DFT results

Cl-terminated Si(001)-(2×1) with rebonded SB steps, reaction SiH4(g) + Cl* → SiH3* + HCl(g) (exchange with a surface group; the two bonds swap partners) at a surface Si atom that is rebonded to a step, 4.73 nm² cell / ωB97M-V//r2SCAN+rVV10 (remark: not checked against measurements) / activation energy from the adsorbed state 2.04 eV / apparent activation energy (TS relative to the separated reactants) 1.72 eV / reverse barrier height with respect to the products in their adsorbed state 1.22 eV / max(Ej − Ei) over all states i and later states j of the reaction path, including the desorbed state 2.04 eV
melt-quenched amorphous InGaZnO4 (quench rate 3 K/ps), In atom (neighbours O at 2.05, 2.10, 2.12, 2.15 and 2.25 Å; nearest metal Ga at 3.02 Å; 2.12 Å from the defect) at an O vacancy (charge +2; the missing O was bonded to 1 In, 1 Ga and 2 Zn; nearest metals Ga at 1.9 Å, In at 2.1 Å, Zn at 2.5 Å, Zn at 2.5 Å and In at 3.7 Å) / r2SCAN ΔSCF (remark: not checked against measurements; a learned potential made the glass; without the cell's charged background, about 0.2 eV higher per unit of positive charge) / ΔEB(In 3d) with respect to the pristine-film In average 0.26 eV
α-Al2O3 (space group R-3c, #167), O–C defect pair (O_i–C_Al), charge 0, spin 1/2, about C1 symmetry, nucleus: O with 1 C at 1.32 Å and 2 Al at 1.93 to 1.98 Å, 3.45 Å from the atom with the most spin / hybrid DFT (HSE06) (remark: this charge is never the stable one; the sign means little, as η is near 1) / e²qQ/h for ¹⁷O 8.10 MHz / EFG asymmetry (Vxx − Vyy)/Vzz 0.96
formation of Rh(SiH2Cl)(PF3)2 from RhCl(PF3)2 and SiH2 via gas-phase insertion / ωB97X-D3(BJ) / entropy of activation at 298 K with respect to the free reactants (singlet channel, 1 bar standard state) -173.7 J/(mol K) / ΔZPVE from the separated reactants to the singlet TS 12.3 kJ mol⁻¹
O vacancy with added H near the amorphous HfO2/amorphous In3GaZn2O8 interface, 0.0 Å into the amorphous HfO2 from interface 2 / DFT (r2SCAN) (remark: one site in one model; includes a wider rearrangement of the stack; a lower structure may be missing; the passivant doesn't stay bonded at the defect; not checked against measurements) / binding energy Eb referenced to an isolated H atom, positive for a bound state, for the Fermi level at the valence band maximum of amorphous In3GaZn2O8 4.50 eV / binding energy with respect to atomic H (positive = exothermic binding) at EF = EV + Eg/2 of amorphous In3GaZn2O8 3.91 eV / detachment energy of hydrogen as a free atom when the Fermi level lies at the conduction band edge of amorphous In3GaZn2O8 3.32 eV
aqueous germanium–germanium bond oxidation in the GeH2F–GeH3 cluster model of Ge with peracetic acid as the oxidant, 3 further explicit waters, etchant at 1 mol/L, multistep oxidation / r2SCAN-D4/SMD//B3LYP-D4 (remark: this method missed its lab check; ωB97M-V's barriers for Ge and SiGe are far above those from measured etch rates) / ΔG‡(25 °C, largest rise from reactants or any earlier minimum) 70.2 kJ mol⁻¹ / log10(k_Eyring/s⁻¹) per bond at 25 °C with 1 mol/L etchant 0.5
O vacancy with added H and F near the a-SiO2/a-InGaZnO4 interface (model 2), 0.4 Å into the amorphous SiO2 from interface 1 / HISS (remark: one site in one model; one charge is only metastable; includes a wider rearrangement of the stack; its depth differs with its charge; the same calculation in HSE06 missed its lab check) / thermodynamic transition level ε(+2/0) relative to the valence band maximum of amorphous InGaZnO4 3.58 eV
free pair of neutral xenon and thallium atoms, lowest electronic state found, relative to the separate atoms / scalar-relativistic MP2 (remark: not checked against measurements; lacks spin-orbit coupling, which matters here) / interaction energy ΔE_int at 2 Å 9.767 eV / interaction energy ΔE_int at 2.2 Å 5.114 eV / interaction energy ΔE_int at 2.4 Å 2.652 eV / interaction energy ΔE_int at 2.6 Å 1.328 eV / interaction energy ΔE_int at 2.8 Å 0.619 eV / interaction energy ΔE_int at 3 Å 0.248 eV